First-principles data

Fe3Co2Ni in #65 by GGA-PBEsol -> density of states within about 0.2 eV of the Fermi level 0.937 states/eV per atom, spin polarisation near the Fermi level -69.74 %, largest spin moment on one atom 2.656 μB
AgIn in #156, +1.6% uniaxial strain along [0001], other dimensions held by GGA-PBE (remark: doubtful) -> density of states within about 0.2 eV of the Fermi level 0.337 states/eV per atom
NbMn2Al in Fm-3m by LAK -> density of states within about 0.2 eV of the Fermi level 0.585 states/eV per atom, mean Fermi velocity 4.200 10⁵ m/s, spin polarisation near the Fermi level -2.39 %, largest spin moment on one atom 3.630 μB
Pt4GeSi3 in Pm, -2.4% biaxial strain in the (100) plane by LDA -> density of states within about 0.2 eV of the Fermi level 0.256 states/eV per atom, energy relative to the unstrained cell 14.82 meV/atom, mean in-plane stress, positive in tension -6.366 GPa
ordered NiSn0.5Si0.5 in #25, on the lattice of Ni2GeSi by GGA-PBE -> density of states within about 0.2 eV of the Fermi level 0.286 states/eV per atom, mean Fermi velocity 6.398 10⁵ m/s
VSnS2Se2, sheet, +1.5% uniaxial strain in its plane, at right angles to a shortest lattice vector, other dimensions held by AM05 -> density of states within about 0.2 eV of the Fermi level 0.503 states/eV per atom, spin polarisation near the Fermi level 53.28 %, largest spin moment on one atom 0.918 μB
NbW2TaSi5 in #8 by r²SCAN -> density of states within about 0.2 eV of the Fermi level 0.347 states/eV per atom
Zr2InS3 in #164, at 0.5 GPa by GGA-PBE -> density of states within about 0.2 eV of the Fermi level 0.470 states/eV per atom
ordered Si2.5Ge1.5C in #119, +3% biaxial strain in the (001) plane by LDA -> density of states within about 0.2 eV of the Fermi level 0.090 states/eV per atom
L10 NiCu, +1% uniaxial strain along [110], other dimensions held by optB88-vdW (remark: doubtful) -> density of states within about 0.2 eV of the Fermi level 1.204 states/eV per atom
In2NAs in #156 by GGA-PBE -> density of states within about 0.2 eV of the Fermi level 0.187 states/eV per atom, mean Fermi velocity 3.935 10⁵ m/s
Fe2RuPd in #47 by RPBE -> density of states within about 0.2 eV of the Fermi level 1.062 states/eV per atom, mean Fermi velocity 2.883 10⁵ m/s, spin polarisation near the Fermi level -2.50 %, largest spin moment on one atom 2.393 μB
ordered Al0.5In0.5Co3N in #123, on the lattice of ScCo6InN2 by GGA-PBEsol -> density of states within about 0.2 eV of the Fermi level 0.732 states/eV per atom, spin polarisation near the Fermi level -24.99 %, largest spin moment on one atom 0.829 μB
YAl2Si2 in P-3m1 by PW91 -> density of states within about 0.2 eV of the Fermi level 0.333 states/eV per atom
KSc3VP4 in #215, +2.4% biaxial strain in the (001) plane by r²SCAN -> density of states within about 0.2 eV of the Fermi level 0.823 states/eV per atom
ordered Hf0.5Zr0.25Ti0.25N in #8, +3% biaxial strain in the (010) plane by GGA-PBE -> density of states within about 0.2 eV of the Fermi level 0.359 states/eV per atom, energy relative to the unstrained cell 30.22 meV/atom, mean in-plane stress, positive in tension 13.73 GPa
LuAuPF in #160 by revPBE+D3(BJ) -> density of states within about 0.2 eV of the Fermi level 0.281 states/eV per atom, mean Fermi velocity 3.269 10⁵ m/s
VCo2Ge in #225 by PW91 -> density of states within about 0.2 eV of the Fermi level 0.880 states/eV per atom, mean Fermi velocity 1.825 10⁵ m/s, spin polarisation near the Fermi level 69.76 %, largest spin moment on one atom 1.072 μB
Ag2ZnSiO4 in #164 by LDA -> density of states within about 0.2 eV of the Fermi level 0.460 states/eV per atom
Sr2HfRuO6 in #123, +1.5% biaxial strain in the (110) plane by optB88-vdW -> density of states within about 0.2 eV of the Fermi level 0.260 states/eV per atom, spin polarisation near the Fermi level -60.82 %, largest spin moment on one atom 1.326 μB
Pt2GaAl2 in P3m1 by GGA-PBE -> density of states within about 0.2 eV of the Fermi level 0.175 states/eV per atom
NaCl-type ScBi by GGA-PBEsol -> density of states within about 0.2 eV of the Fermi level 0.193 states/eV per atom, mean Fermi velocity 6.271 10⁵ m/s, shear modulus (Hill average) 34.05 GPa, Young's modulus (Hill average) 87.14 GPa, elastic constant C11 151.4 GPa, elastic constant C12 23.17 GPa
LaPd in #63 by r²SCAN -> density of states within about 0.2 eV of the Fermi level 0.725 states/eV per atom, mean Fermi velocity 5.189 10⁵ m/s
NbCr2CN2 in #156 by r²SCAN -> density of states within about 0.2 eV of the Fermi level 0.337 states/eV per atom